Mg4NiO5 [C2/m], (100) surface, 8.6 Å film | HISS | magnetic moment: 0.20 μ_B/atom
Sr4PtAg [P4/mmm] | r²SCAN | mean density of states in a window of roughly ±0.4 eV centred on E_F: 0.647 states/eV per atom
monoclinic Nb-Mo-W compound Nb2Mo7W5 [#6] | r²SCAN | ρ: 13.12 g/cm^3 | mean nearest-neighbor separation: 2.727 Å | cell parameter a: 6.920 Å | lattice parameter b: 4.495 Å | cell parameter along the c axis: 7.788 Å | lattice parameter β (conventional cell): 111.9 °
tetragonal Ti5AlSb2 (titanium aluminum antimonide) [#140], (101) surface, 11.5 Å thin film | PET-OMAD-S (machine-learned potential) | specific surface energy: 1.65 J/m2
monoclinic Ba2V3O9 (barium vanadium oxide) [#4] | r²SCAN+D3(BJ)-ATM | formation energy: -2.97 eV/atom
triclinic Sr-Ca compound Sr7Ca3 [#2] | PET-MAD-S 1.6 (machine-learned potential) | formation energy: 0.01 eV/atom
monoclinic ZnHg2SeTe2 [#5] | HSE06 | hole effective mass m_h* harmonically averaged over directions: 0.672 m₀
tetragonal SrGd2Al2O7 (strontium gadolinium aluminum oxide) [#139] | PBEsol | maximum site-projected spin moment: 6.852 μ_B
orthorhombic TlCdZrF7 (thallium cadmium zirconium fluoride) [#63], In at the Cd position, 1 out of 4 | r²SCAN | total magnetic moment per cell: 1 μ_B | maximum site-projected spin moment: 0.311 μ_B
Ti3MoRh2 [P4/mmm], (110) surface, 4.4 Å film | LDA | WF: 4.18 eV
cubic MnNi3S4 (manganese nickel sulfide) [#215], Cr at the Mn position, 1 out of 4 | r²SCAN | cell parameter a: 5.125 Å | ⟨d⟩ from the doped site to its 4 NNs: 2.146 Å | lattice volume change on a per-atom basis: 1.063 %
In3Ga3STe5, neutral vacant Ga site (next to 1 In and 3 Te) in a sheet, calculated in a cell of 60 atoms | PBEsol (remark: doubtful) | CBM depth below vacuum: 5.06 eV
orthorhombic Co-Fe-Ni compound CoFe3Ni8 [#69] | PBEsol | atomic volume: 10.6 Å³/atom
monoclinic Ca-Cu-Ga compound Ca3Cu7Ga2 [#12], neutral vacant Cu site (7-fold site), calculated in a cell of 36 atoms | r²SCAN+rVV10 | mean density of states in a window of roughly ±0.4 eV centred on E_F: 0.443 states/eV per atom
hexagonal BaCuSi (barium copper silicide) [#187] | AM05 | calculated bandgap: 0.00 eV
Fe2GeSi [P4/mmm], (110) surface, 9.9 Å film | LDA (remark: doubtful: it includes the strain energy of another functional's geometry) | specific surface energy: 1.78 J/m2
tetragonal Zr-Ti-Zn-Ga compound ZrTiZnGa [#119], vanadium at the Zr position, 1 out of 8 | r²SCAN+SOC | mean density of states in a window of roughly ±0.4 eV centred on E_F: 0.719 states/eV per atom
NaLi3Be4Sb4 [I4mm] | PET-OMAD-S (machine-learned potential) | formation energy: -0.21 eV/atom
KCdAs [P4/nmm], (100) surface, 4.5 Å film | HSE06 | mean nearest-neighbor separation: 2.825 Å | height difference between the highest and lowest nuclei in the film: 3.177 Å | minimum interatomic distance: 2.650 Å
rhombohedral Rb3SbF6 [#146] | HSE06 | calculated largest eigenvalue gap in the neighborhood of the Fermi level: 5.716 eV | calculated energy gap between occupied and unoccupied states: 5.716 eV
monoclinic SrFeO2Cl(110) surface [#12], 10.8 Å thin film | r²SCAN+rVV10 (remark: not the ground state) | CBM depth below vacuum: 3.68 eV
monoclinic BaAgBiSe3 (barium silver bismuth selenide) [#11], Sb at the Bi position, 1 out of 4 | PBEsol | calculated largest eigenvalue gap in the neighborhood of the Fermi level: 0.800 eV | calculated energy gap between occupied and unoccupied states: 0.800 eV
tetragonal Fe-Co-Pt compound Fe3CoPt4 [#123] | HSE06 | mean density of states in a window of roughly ±0.2 eV centred on E_F: 0.413 states/eV per atom | spin polarization P close to the Fermi level: -46.97 % | maximum site-projected spin moment: 3.490 μ_B
Sc-Zr-Ga compound Sc2ZrGa2, slab model of the (101) surface, with a thickness of about 12 Å, orientation given in the ordered crystal's own axes | HISS | WF: 3.49 eV